We ran transition-state theory with Eckart tunneling on PW6B95-D3(BJ)//ωB97X-D3(BJ) on the gas-phase silylation HfF4 + SiHCl3 → Hf(SiCl3)F3 + HF (remark: not checked against measurements) and found that its log10 of the rate constant in cm³ molecule⁻¹ s⁻¹ (100 °C, high-pressure limit) is -41.2, its log10 of the rate constant in cm³ molecule⁻¹ s⁻¹ (200 °C, high-pressure limit) is -35.5, its log10 of the rate constant in cm³ molecule⁻¹ s⁻¹ (300 °C, high-pressure limit) is -31.7 and its log10 of the rate constant in cm³ molecule⁻¹ s⁻¹ (400 °C, high-pressure limit) is -29.1.

We ran LDA on t-phase HfO<sub>2</sub> (P42/nmc) with 18.8% Tb (cation-site basis) and 4.69% compensating O vacancies (O-site basis) (zero pressure, one Hf<sub>26</sub>Tb<sub>6</sub>O<sub>61</sub> SQS) (remark: the same calculation in r2SCAN+rVV10 missed its lab check; the tetragonal cell is distorted, and is tetragonal only on average; linear only in small fields; functionals disagree widely; nearer to cubic than to tetragonal) and found that its mean static permittivity (at fixed strain) is 27.8, its lowest principal static permittivity (at fixed strain) is 25.5, its middle principal static permittivity (at fixed strain) is 26.4 and its highest principal static permittivity (at fixed strain) is 31.3.

We ran r2SCAN+rVV10 on a single Ag adatom at a close-packed step of Rh(100) (remark: this method missed its lab check on barriers; the program warned about an electronic state; the slab's magnetism may be an artefact) and found that its hopping barrier on the upper terrace is 0.483 eV, its hopping barrier along the step's foot is 0.313 eV, its barrier for descending the step by a hop, from its upper edge is 0.776 eV and its Ehrlich-Schwoebel barrier by a hop (descent saddle less terrace saddle) is 0.346 eV.

We ran HSE06 on H_i in a-In-Ga-Mg-O (In:Ga:Mg = 1:1:1) (E<sub>F</sub> at CBM, ½H<sub>2</sub> as reference state, 154-atom structure no. 3) (remark: a learned potential made the glass; not checked against measurements; includes a lasting rearrangement of the glass) and found that its formation energy at the most stable site (charge -1, as a hydroxyl beside two trapped electrons) is -0.15 eV.

We ran r2SCAN ΔSCF on r2SCAN+rVV10 geometries on a C atom (in a molecule with no bond to the surface; bonded to 2 H, N and C; one of 3 alike) of intact adsorbed NEt3 on uncovered (111) face of copper (at a coverage of 1.14/nm²) (remark: its lab check passed, but had no case like this; a charge-transfer final state, so the main line may lie higher) and found that its core-level C 1s binding energy (from the Fermi level, calibrated to one measured line) is 285.33 eV.

When the NH<sub>2</sub>* → NH* + H* step on an Ru(10-15) surface pre-dosed with 8.9 NH per nm² (slab cell with a surface area of 1.35 nm²) is calculated with RPBE//rev-vdW-DF2, the activation barrier from the adsorbed reactant is 1.87 eV and the energy of the transition state less that on the clean surface, both relative to the gas is 1.31 eV.

When a Ru-for-Al substitution (RuAl) in luzonite-type Ga<sub>3</sub>AlAs<sub>4</sub> (ordered alloy) is calculated with HSE06, the distance from the Ru atom to its nearest neighbour, As (charge -2) is 2.42 Å and the displacement of the Ru atom from the lattice site (charge -2) is 0.00 Å.

When the reaction O-Mn(iPr-amd)* + H2O → O-Mn(OH)* + HiPr-amd (co-reactant's ligand exchange; following O-H* + Mn(iPr-amd)2 → O-Mn(iPr-amd)* + HiPr-amd; the grafted Mn is bonded to one O and one OH of the surface; iPr-amd = N,N'-diisopropylacetamidinato) on hydroxylated α-cristobalite SiO<sub>2</sub>(101) with 4.9 single silanols per nm² (in-plane supercell area 1.63 nm²) is calculated with ωB97M-V//r2SCAN+rVV10 (remark: not checked against measurements), the adsorption energy before reaction (negative if bound) is -0.76 eV, the reaction energy (from the separated reactants to the separated products) is 0.67 eV, the reaction energy (from the separated reactants to the separated products, at the best site found) is 0.55 eV, the reaction energy (from the separated reactants to the adsorbed products, before desorption) is -1.05 eV and the desorption energy of the gaseous product is 1.72 eV.

We ran r²SCAN on an Os-for-B substitution (OsB) in hafnium diboride [P6/mmm] (element-rich limits at μ<sub>i</sub> = μ<sub>i</sub>(pure element) or where a vacancy formation energy reaches zero, other compounds neglected) (remark: not checked against measurements; may not be converged with the cell's size) and found that its solution energy (Hf-rich, Os from bulk Os) is 5.30 eV and its solution energy (B-rich, Os from bulk Os) is 6.91 eV.

We ran r²SCAN on O_i in the interfacial region of Si<sub>2</sub>N<sub>2</sub>O on Si(001) (distance to interface 2 = 2.6 Å, in a-Si<sub>2</sub>N<sub>2</sub>O, CN(Si) = 3 at q = 0, CN(Si) = 3 at q = -2) (remark: one site in one model; one charge is only metastable; the same calculation in HSE06 missed its lab check) and found that its transition level above valence band of Si (0/-2) is 1.44 eV.

When Rh impurity in niobium disilicide [P6<sub>2</sub>22] (element-rich limits at μ<sub>i</sub> = μ<sub>i</sub>(pure element) or where a vacancy formation energy reaches zero, other compounds neglected) is calculated with PBEsol on r2SCAN geometries (remark: the same calculation in r2SCAN missed its lab check; this route is in doubt), the equilibrium activation energy of diffusion by Nb vacancies, from its most stable site (Nb-rich) is 9.11 eV and the equilibrium activation energy of diffusion by Nb vacancies, from its most stable site (Si-rich) is 6.52 eV.

We ran harmonic transition-state theory on r2SCAN+rVV10//rev-vdW-DF2 on the reaction MoCl4* → MoCl3* + Cl* on Si-terminated tetragonal MoSi2(112) precovered with 16.9 Si per nm² (1.24 nm² cell) (remark: the same calculation in rev-vdW-DF2 missed its lab check on clean surfaces' barriers; the layer has a lower arrangement that the search missed; the surface itself rearranges; counts from the reactant's rearranged layer; the barrier may be too low, as DFT didn't follow the whole path; may be too fast, as any rise to the separated fragments isn't counted) and found that its log10 of the reaction probability per collision from the gas (300 °C) is 0.0.

We ran PBEsol on a single CuInP2S6-type layer of AgLaP2S6 (relaxed from a polar start, dipole pointing down) (remark: the same calculation in r2SCAN+rVV10 missed its lab check) and found that its height of the mobile cation above the layer's middle is 0.932 Å.

We ran binary-encounter-Bethe (BEB) theory on G0W0 levels//ωB97X-D3(BJ) on gaseous InH2Et (name: ethyldihydridoindium) (remark: not checked against measurements) and found that its total electron-impact ionization cross section at 10 eV is 0.0923 Å², its total electron-impact ionization cross section at 12 eV is 0.675 Å², its total electron-impact ionization cross section at 15 eV is 2.01 Å², its total electron-impact ionization cross section at 20 eV is 4.64 Å², its total electron-impact ionization cross section at 30 eV is 8.21 Å² and its total electron-impact ionization cross section at 50 eV is 11.0 Å².

When a missing Mg atom (VMg) in magnesium oxide (overall spin moment 1 μB when the defect charge is -1, 0 μB when it is -2) is calculated with r²SCAN (remark: less sure for a partly filled level), the mass-weighted displacement ΔQ between the charge states (-1/-2) is 0.49 amu^½ Å and the largest displacement of an atom between the charge states (-1/-2) is 0.02 Å.

When the transition state for the oxidative addition reaction Mo(C<sub>6</sub>H<sub>6</sub>)(CO)<sub>2</sub> + HCl → MoH(C<sub>6</sub>H<sub>6</sub>)Cl(CO)<sub>2</sub> in the gas phase (S = 0 pathway) is calculated with ωB97X-D3(BJ), the Cl-H distance (breaking bond) is 1.49 Å, the Cl-H Mayer bond order (breaking bond) is 0.55, the Mo-Cl distance (forming bond) is 2.57 Å, the Mo-Cl Mayer bond order (forming bond) is 0.49, the Mo-H distance (forming bond) is 1.86 Å and the Mo-H Mayer bond order (forming bond) is 0.32.

When Ir on Al's site in wurtzite AlN [P63mc] (charge -2, spin 1, about C3v symmetry, nucleus: Ir with 4 N at 2.03 to 2.25 Å, part of the defect and with the most spin) is calculated with DD-PBE0 on HSE06 geometries (remark: transition-metal guests' couplings missed their lab check; the orbital term is left out, and may be large; the isotropic part lacks core polarization), the axial ¹⁹³Ir hyperfine coupling b (A∥ = a + 2b) is -4.55 MHz.

We ran HSE06 on S on As's site next to a vacancy of In in CuAu-I ordered InGaAs2 [P-4m2] (an ordered alloy, in its lowest form at each charge) (remark: not checked against measurements) and found that its change in formation energy at a hydrostatic volume change of -1.5% (charge -2, Fermi level at the valence band top) is -174 meV, its change in formation energy at a hydrostatic volume change of +1.5% (charge -2, Fermi level at the valence band top) is 153 meV, its change in formation energy at -2% biaxial strain in the (001) plane (charge -2, Fermi level at the valence band top) is -482 meV, its change in formation energy at +2% biaxial strain in the (001) plane (charge -2, Fermi level at the valence band top) is 308 meV, its change in formation energy at -1% strain under uniaxial stress along [100] of the tetragonal cell in the most favourable orientation (charge -2, Fermi level at the valence band top) is -191 meV and its change in formation energy at +1% strain under uniaxial stress along [100] of the tetragonal cell in the most favourable orientation (charge -2, Fermi level at the valence band top) is 25 meV.

When an Ir-for-Hf substitution (IrHf) in m-hafnia (charge -2, spin 1/2, about C1 symmetry, nucleus: O with 2 Hf at 1.94 to 1.95 Å, 2.96 Å from the atom with the most spin) is calculated with HSE06 (remark: this charge is never the stable one), the isotropic ¹⁷O hyperfine coupling a is -3.30 MHz, the axial ¹⁷O hyperfine coupling b (A∥ = a + 2b) is -1.52 MHz, the quadrupole coupling eQVzz/h of ¹⁷O is 1.22 MHz, the field-gradient asymmetry η is 0.55, the net spin on the atom (in its Voronoi cell) is 0.010 electrons and the net p spin on the atom (in its PAW sphere) is 0.006 electrons.

When an ordered monolayer of the amine C6H7N (R-NH2 → RNH2*, R = phenyl) on clean θ-TaN(0001) (Ta-terminated) (4.48 molecules/nm², 2 per cell) is calculated with BEEF-vdW on rev-vdW-DF2 geometries (remark: not checked against measurements; the uncoated surface has a lower, rebuilt form; a ring has leant over, and binds through its carbons), the reaction energy per molecule (from the uncoated surface and the gas, negative if favourable) is -1.42 eV.

We ran ωB97X-D3(BJ) on the first-order saddle point on the gas-phase protolysis pathway from TaH<sub>3</sub>(CH<sub>3</sub>O)<sub>2</sub> + H<sub>2</sub> to TaH<sub>4</sub>(CH<sub>3</sub>O) + CH<sub>3</sub>OH (S = 0 pathway) and found that its Ta-O distance (breaking bond) is 2.09 Å, its Ta-O Mayer bond order (breaking bond) is 0.57, its H-H distance (breaking bond) is 1.14 Å, its H-H Mayer bond order (breaking bond) is 0.37, its Ta-H distance (forming bond) is 1.99 Å and its Ta-H Mayer bond order (forming bond) is 0.53.

We ran ωB97M-V/SMD//B3LYP-D4 on the first transition state in the aqueous cleavage of the Si-N bond of SiF2-NH in the ring SiF2NH(SiH2NH)3 (a cluster model of silicon nitride) by HF (3 further explicit waters, etchant at 1 mol/L, associative path; at this point: Si-F forms and H transfer) and found that its Si-N Wiberg bond order (bond to the leaving group) is 0.79, its intrinsic atomic orbital charge on the central Si is 1.93 e, its intrinsic atomic orbital charge on the leaving N is -1.20 e and its Si-F Wiberg bond order (forming bond) is 0.15.

We ran r²SCAN on H trapped at a vacancy of Ti in Ti5Si3 [P63/mcm] (the lowest of the inequivalent Ti sites, H next to 5 Ti, including the vacancy's formation, H taken from H2 gas, removed Ti referred to the pure element) (remark: not checked against measurements; a site further from the vacancy may bind it more) and found that its solution energy (without zero-point energy) is 2.70 eV and its solution energy (with zero-point energy) is 2.70 eV.

We ran RPBE on a 6-atom Zn cluster on TiN(111), with a full layer of NH in the places of the next N (lowest form found, unreacted with the surface) (remark: the same calculation in r2SCAN+rVV10 missed its lab check; an idealized termination) and found that its binding energy per atom against isolated adatoms (positive if bound) is 0.11 eV, its energy to detach one atom as an isolated adatom is 0.23 eV, its energy per atom relative to the bulk metal is 0.63 eV and its binding energy per atom against free atoms (positive if bound) is 0.11 eV.

When InN:S (P63mc, [S] = 2.0×10²¹ cm⁻³, 6.25% of N sites) (neutral dopants in a periodic supercell, undoped r2SCAN lattice parameters, without SOC) is calculated with TASK on r2SCAN geometries (remark: not checked against measurements), the Fermi level above the conduction band edge is 2.016 eV.

When a bilayer of GaSe-type GaInSe2 (Se-In-Ga-Se from the bottom) on ZrSe2 with its upper layer shifted 5/6 of the cell's long diagonal from AbC CaaC stacking (stacking letters from the bottom up, uppercase anions and lowercase cations, common strained lattice, AbC AbbA at a shift of 1/3) is calculated with r2SCAN+rVV10 (remark: not checked against measurements), the energy relative to AbC AbbA stacking is 49.17 meV per unit cell, the interlayer spacing between the facing atomic planes is 3.503 Å and the electrostatic potential step (vacuum above minus below) is 343.9 mV.

When the Y-vacancy pair (YZr–VO) in baddeleyite (zirconium dioxide) (lowest formation energy configuration for each q) is calculated with HSE06 (remark: the supercell may bias an open shell's anisotropy; not checked against measurements), the transition level above the valence band top at a hydrostatic volume change of -1.5% (0/-1) is 4.524 eV, the transition level above the valence band top at a hydrostatic volume change of +1.5% (0/-1) is 4.507 eV, the transition level above the valence band top at -2% biaxial strain in the (001) plane (0/-1) is 4.627 eV, the transition level above the valence band top at +2% biaxial strain in the (001) plane (0/-1) is 4.453 eV, the transition level above the valence band top at -1% strain under uniaxial stress along [100] (0/-1) is 4.533 eV and the transition level above the valence band top at +1% strain under uniaxial stress along [100] (0/-1) is 4.486 eV.

We ran PBE0-D3(BJ) on r2SCAN+rVV10 geometries on the reaction Si-O + CH3OH → Si-OCH3 + H-O of one molecule with one Si-O bond in amorphous La<sub>2</sub>Si<sub>2</sub>O<sub>7</sub> network (a single typical 1.66 Å bond between the attacked Si (bound to 4 O) and the leaving O (bound to 2 Si, bond angle 118°)) (remark: the same calculation in r2SCAN+rVV10 missed its lab check on reaction energies; a learned potential made the glass; other bonds change too; the search is unsure in glasses with a metal) and found that its reaction energy (from the free gas and the empty glass, negative if favourable) is 0.84 eV.

When the aqueous oxidation of the Si-H bond of SiH(CH3)2-H (a cluster model of hydrogen-rich SiC or SiCO) by HO2⁻ (3 extra explicit waters, c(etchant) = 1 mol/L, oxidation in one step) is calculated with ωB97M-V/C-PCM//B3LYP-D4 (remark: this method missed its lab check), the Gibbs energy of the reactant complex relative to the separated reactants (25 °C) is 25.9 kJ/mol, the Gibbs energy of the transition state relative to the separated reactants (Si-O forms, H-O forms, Si-H breaks, O-O breaks and H transfer, 25 °C) is 84.0 kJ/mol and the Gibbs energy of the product complex relative to the separated reactants (25 °C) is -427.1 kJ/mol.

When the aqueous conversion of [MoO3(HPO4)]²⁻ (tetrahedral, singlet, ligand bound by 1 phosphoryl O, protonated at phosphoryl O) to [MoO3(HPO4)(H2O)]²⁻ (octahedral, singlet, ligand bound by 2 phosphoryl O, protonated at phosphoryl O) (balanced by liquid water; ligand, in any protonation state: phosphate) is calculated with PBE0-D3(BJ)/SMD//B3LYP-D4 with no outer waters (remark: not checked against measurements), the standard Gibbs energy change at 25 °C is 24.8 kJ/mol.

When the reaction Zr(cyclo[C(CH3)CHCCHCH])* → Zr* + cyclo[C(CH3)CHCCHCH]* on Al-terminated D023-ZrAl3(110) is calculated with optB88-vdW//rev-vdW-DF2 (remark: the same calculation in rev-vdW-DF2 missed its lab check), the activation barrier from the adsorbed reactant is 2.30 eV.

We ran B3LYP-D4/C-PCM with no outer waters on [Co(C<sub>2</sub>H<sub>2</sub>N<sub>3</sub>)(C<sub>2</sub>H<sub>3</sub>N<sub>3</sub>)(H<sub>2</sub>O)<sub>4</sub>]+ in aqueous media (octahedral, quartet, ligand bound by 2 ring N, protonated at ring N; ligand, in any protonation state: 1,2,4-triazole) and found that its highest harmonic wavenumber is 3831 cm-1.